Q: What does PET-OMAD-S (machine-learned potential) give for Zn<sub>5</sub>Sb [R32, no. 155]?
A: The volume is 18 Å³/atom.

Task: estimate the PET-MAD-S 1.6 (machine-learned potential) result for Ti<sub>2</sub>Ba<sub>2</sub>N<sub>3</sub>F<sub>3</sub> [Cm, no. 8] (+0.8% (010) biaxial strain).
Answer: volume 15 Å³/atom

Q: What does r2SCAN give for Si<sub>8</sub>C<sub>7</sub>Ge [Pm, no. 6] (uniaxial strain ε = -2.4% along [001])?
A: The volume is 11 Å³/atom.

Q: What does PBE+D3(BJ) give for ordered In<sub>0.25</sub>Ga<sub>0.75</sub>Se<sub>0.75</sub>S<sub>0.25</sub> [P3m1, no. 156] (+2.4% (0001) biaxial strain)?
A: The volume is 26 Å³/atom.

Q: What does HSE06@PBE give for GaBNP [P-6m2, no. 187] (-1% (0001) biaxial strain)?
A: The theoretical smallest direct gap is 1.289 eV.

Q: What does PET-OMat-S+D3(BJ) (machine-learned potential) give for WTiBi<sub>2</sub>O<sub>8</sub> [C2, no. 5] (uniaxial strain ε = -1.2% along [010])?
A: The energy relative to the unstrained cell is 0.767 meV/atom and the uniaxial stress, positive in tension is -1.626 GPa.

Task: estimate the MACE-MPA-0 (machine-learned potential) result for CoRuSi<sub>4</sub> [R-3m, no. 166] (remark: doubtful: it relaxed to a cell whose proportions differ from the given one's by over 8%).
Answer: elastic constant C11 197.9 GPa, elastic constant C12 142.5 GPa, elastic constant C13 149.4 GPa, elastic constant C33 218.7 GPa and elastic constant C44 30.07 GPa

Q: What does PBE give for LaGa2Al2 [I4/mmm]?
A: The volume is 21 Å³/atom.

Q: What does rev-vdW-DF2 give for NiCu [Cmmm] (remark: doubtful)?
A: The density of states within about 0.2 eV of the Fermi level is 0.897 states/eV per atom.

Task: estimate the MACE-MPA-0 (machine-learned potential) result for LiOsGe2O6 [Fm-3m].
Answer: volume 11 Å³/atom

Task: estimate the PBEsol result for BaSrZr2O6 [Amm2].
Answer: volume 14 Å³/atom

Task: estimate the rigid-ion Morse (force field) result for MgZnO2 [R-3m].
Answer: lowest optical phonon at the zone centre (negative if imaginary) 195.9 cm⁻¹

Q: What does PBEsol give for A-site-ordered perovskite Ti<sub>4</sub>Cu<sub>3</sub>CaO<sub>12</sub> (+1.5% (111) biaxial strain)?
A: The lattice constant a is 7.413 Å, the density is 5.009 g/cm³, the mean distance to the nearest neighbour is 1.989 Å, the shortest distance from Ca to its first shell of neighbours is 2.582 Å, the longest distance from Ca to its first shell of neighbours is 2.620 Å and the strain normal to the (111) plane is -1.291 %.
Experimentally, unstrained Ti4Cu3CaO12 (Im-3) has a = 7.39 Å (polycrystal, X-ray diffraction).

Task: estimate the rSCAN result for Ti<sub>3</sub>CN<sub>2</sub> [P2<sub>1</sub>/m, no. 11] (-3% (001) biaxial strain).
Answer: density of states within about 0.4 eV of the Fermi level 0.335 states/eV per atom

Task: estimate the MACE-MPA-0 (machine-learned potential) result for CrWN [P4/nmm, no. 129].
Answer: energy of formation -0.2 eV/atom

Task: estimate the PBE result for cubic perovskite TaSrO<sub>3</sub>.
Answer: volume 13 Å³/atom